DFT-r2SCAN predicts that Al3Sc (L12, Cu3Au structure type), Σ5 (210)[001] symmetric tilt GB, P on Sc site (optimal segregation site, A = 1.12 nm² per solute atom) has a distance from the P solute to the nearest Al atom of 2.54 angstrom, a distance from the P solute to the nearest Sc atom of 2.75 angstrom, a P solute charge from Bader analysis of -2.40 e and a phosphorus solute atomic volume from Voronoi analysis of 16.5 Å3.